Q: What does r2SCAN+rVV10 give for La- and Ta-codoped o-HfO2 (Pca2₁), La at 6.25% and Ta at 6.25% of the cation sublattice ((001) film, -2% biaxial strain, one Hf28La2Ta2O64 SQS)?
A: The cell volume normalized per cation site is 32.88 Å³, the average polar anion displacement relative to the fluorite structure is 0.293 Å and the mean in-plane stress (tensile positive) is -9.8 GPa.

Q: What does r2SCAN+rVV10 give for beryllium-substituted zincblende Al0.75Sc0.25N with a cation-site dopant fraction of 18.8% balanced by vacancies at 6.25% of the nitrogen positions (fully relaxed, single Al27Sc12Be9N45 SQS)?
A: The cell volume normalized per cation site is 21.37 Å³.

Task: estimate the r2SCAN+rVV10 result for NaCl-type Al0.75Sc0.25N with B substituting 12.5% of the cations (fully relaxed, single Al30Sc12B6N48 SQS).
Answer: cell volume normalized per cation site 18.38 Å³

Q: What does r2SCAN+rVV10 give for wurtzite AlN co-doped with Mg (16.7% of cation sites) and Ti (16.7% of cation sites) ((0001) film, -2% biaxial strain, one Al32Mg8Ti8N48 SQS)?
A: The cell volume normalized per cation site is 21.49 Å³, the c/a ratio is 1.631, the ū (cell-averaged internal parameter) is 0.3789 and the mean in-plane stress (tensile positive) is -7.8 GPa.

Q: What does r2SCAN+rVV10 give for wurtzite GaN co-doped with Li (12.5% of cation sites) and Nb (12.5% of cation sites) (zero external stress, single Ga36Li6Nb6N48 SQS cell, concerted ferroelectric switching via layered hexagonal geometry)?
A: The V/N_cation at the transition state is 22.68 Å³, the c/a ratio at the saddle point is 1.398 and the theoretical E_gap (at the transition state) is 0.37 eV.

Q: What does r2SCAN+rVV10 give for wurtzite Al0.75Sc0.25N with B on 8.33% of the cation sites ((0001) film at +3% biaxial strain, one quasi-random Al32Sc12B4N48 cell)?
A: The cell volume normalized per cation site is 22.62 Å³, the c/a ratio is 1.451, the ū (cell-averaged internal parameter) is 0.4004 and the mean in-plane stress (tensile positive) is 8.4 GPa.

Task: estimate the r2SCAN+rVV10 result for silicon-doped wurtzite Al0.75Sc0.25N (6.25% of the cation sites) with 2.08% compensating cation vacancies ((0001) film, -3% biaxial strain, one Al32Sc12Si3N48 SQS).
Answer: cell volume normalized per cation site 21.56 Å³, c/a ratio 1.646, ū (cell-averaged internal parameter) 0.3810 and mean in-plane stress (tensile positive) -11.8 GPa

Task: estimate the r2SCAN+rVV10 result for polar orthorhombic (Pca21) HfO2 with Sr on 6.25% of the cation sites and compensating vacancies on 3.12% of the O sites (stress-free, one quasi-random Hf30Sr2O62 cell, uniform polarization reversal with the polar and spacer layers swapping roles) (remark: the band's highest image may be no saddle).
Answer: V/N_cation at the transition state 33.81 Å³ and theoretical E_gap (at the transition state) 4.48 eV

Task: estimate the r2SCAN+rVV10 result for wurtzite ZnO co-doped with Na (16.7% of cation sites) and Ga (16.7% of cation sites) (fully relaxed, single Zn32Na8Ga8O48 SQS).
Answer: cell volume normalized per cation site 24.23 Å³, c/a ratio 1.595 and ū (cell-averaged internal parameter) 0.3820

Q: What does r2SCAN+rVV10 give for wurtzite GaN co-doped with Mg (12.5% of cation sites) and Ge (12.5% of cation sites) (fully relaxed, single Ga36Mg6Ge6N48 SQS)?
A: The cell volume normalized per cation site is 22.87 Å³, the c/a ratio is 1.623 and the ū (cell-averaged internal parameter) is 0.3777.

Task: estimate the r2SCAN+rVV10 result for antipolar orthorhombic (Pbca) Hf0.5Zr0.5O2 co-doped with 12.5 cat.% Al and 12.5 cat.% Ta (fully relaxed, single Hf12Zr12Al4Ta4O64 SQS).
Answer: cell volume normalized per cation site 32.11 Å³

Task: estimate the r2SCAN+rVV10 result for wurtzite GaN with Zn on 8.33% of the cation sites and Nb on 4.17% of the cation sites (stress-free, one quasi-random Ga42Zn4Nb2N48 cell, lowest unconstrained path found for polarization reversal in 48 formula units).
Answer: V/N_cation at the transition state 23.50 Å³, c/a ratio at the saddle point 1.640 and theoretical E_gap (at the transition state) 2.09 eV